Computed values

YPd2Sn (space group Fm-3m), r2SCAN structure / r2SCAN + Boltzmann transport with a constant mean free path (remark: not checked against measurements; the lattice has imaginary phonons at 295 K in one or more functionals) / transverse orbital magnetoresistance Δρ/ρ (averaged over three axes, with field times mean free path at 100 T nm): 1.4 % / transverse orbital magnetoresistance Δρ/ρ (averaged over three axes, with field times mean free path at 1000 T nm): 39 % / longitudinal orbital magnetoresistance Δρ/ρ (averaged over three axes, with field times mean free path at 100 T nm): 1.1 % / longitudinal orbital magnetoresistance Δρ/ρ (averaged over three axes, with field times mean free path at 1000 T nm): 26 %
Ti-doped Cu(111) with 0.25 ML Ti substituted in the surface layer / GGA-PBEsol (remark: the added element's arrangement is assumed) / work function: 4.35 eV
the product complex of the gas-phase protolysis Mo(CH2CHCH2)Cp(CO)2 + CH3OH → Mo(CH3O)Cp(CO)2 + CH3CHCH2, singlet / r2SCAN-D4//ωB97X-D3(BJ) (remark: not checked against measurements) / enthalpy at 298 K relative to the separated reactants: -2.4 kJ/mol
initially bare CoSi2(111), ending in a Si-Co-Si trilayer, after adsorbing 0.9 H per nm², reaction H(g) → H(surface), 1.10 nm² surface cell / RPBE//r2SCAN+rVV10 (remark: not checked against measurements) / mean reaction energy (from zero up to this coverage): -2.68 eV
H-covered Si$_{0.5}$Ge$_{0.5}$(100) surface (2×1, 1 H on each dimer atom), etch step (*Ge)(*GeH)(*Si)SiF + HF(g) → (*Ge)(*GeH)SiF2 + *SiH (HF breaking the Si-Si back bond), Si site with initial bond lengths Si–F 1.61 Å, Si–Si 2.36 Å, Si–Ge 2.40 and 2.46 Å, cleavage of the 2.36 Å bond, 1.22 nm² surface cell / transition-state theory on r2SCAN+rVV10 (remark: this method missed its lab check on barriers; one random arrangement of the alloy) / log10 of the rate of crossing the barrier in s⁻¹ (from the gas at 1 Torr, per free site, 25 °C): -15.0 / log10 of the rate of crossing the barrier in s⁻¹ (from the gas at 1 Torr, per free site, 250 °C): -7.3 / log10 of the rate of crossing the barrier in s⁻¹ (from the gas at 1 Torr, per free site, 600 °C): -3.0 / log10 of the rate constant of crossing the barrier in s⁻¹ (from the adsorbed state, 25 °C): -11.4 / log10 of the rate constant of crossing the barrier in s⁻¹ (from the adsorbed state, 250 °C): -1.1 / log10 of the rate constant of crossing the barrier in s⁻¹ (from the adsorbed state, 600 °C): 4.3
the reaction cyclo[CCH2CH2CHCHCH2CH2CH]* → cyclo[CCH2CH2CHCHCHCH2CH]* + H* on Rh(211) / harmonic transition-state theory on optB88-vdW//rev-vdW-DF2 (remark: the same calculation in rev-vdW-DF2 missed its lab check on barriers) / log10 of the forward rate constant in s⁻¹ (200 °C): 8.8 / log10 of the forward rate constant in s⁻¹ (300 °C): 9.5 / log10 of the forward rate constant in s⁻¹ (400 °C): 10.0 / log10 of the backward rate constant in s⁻¹ (300 °C, per site at unit coverages): 6.0
α-Al$_2$O$_3$ (0001) (hydroxylated, bridging OH: 15.3 nm⁻²), C atom (in CH3AlCl; bonded to 3 H and Al) of the adsorbed product of the step O-H* + AlMe2Cl → O-AlMeCl* + CH4, θ = 0.73 nm⁻² / PBEsol ΔSCF on r2SCAN+rVV10 geometries (remark: not checked against measurements; the product may have lower forms) / core-level C 1s binding-energy shift (relative to C bonded to 3 H and Al in gaseous AlMe2Cl): -2.66 eV
bare Ir(111) slab, S atom (bonded to 3 Ir of the surface) of reacted COS (split into CO (on Ir) and S (on Ir)), θ = 0.98 nm⁻² / r2SCAN on r2SCAN+rVV10 geometries (remark: other products may be lower) / Bader charge of S (ground state): -0.22 e / Bader charge of S (with the core hole, counting its charge): -0.30 e / adsorbate's gain of Bader electrons with the core hole (which overstates the charge transfer): 1.09